Calculated properties

Tl$_2$SbBi (space group P4mm), with the lattice vectors of In$_2$SbBi / PBE+D3(BJ) / calculated band gap 0.00 eV
Si$_5$Ge$_3$ (space group P$\bar{4}$3m), at p = 0.5 GPa / PBE+D2 / calculated band gap 0.44 eV
PbSi$_5$N$_8$ (space group R$\bar{3}$m), with the lattice vectors of GeSi$_5$N$_8$ / GFN1-xTB (tight binding) / calculated band gap 2.24 eV
InGaSe2 (space group P4/mmm) / PW91 / calculated band gap 0.00 eV